DFT results

r²SCAN run on MgCd2STe2 (P3m1), In_Cd center (next to 3 S and 1 Te), on 1 of 8 sublattice sites (remark: doubtful: the moment doesn't fit the electron count, so bands are partly filled on this k-mesh) finished: computed widest gap near the Fermi level = 0.244 eV, computed gap between filled and empty levels = 0.000 eV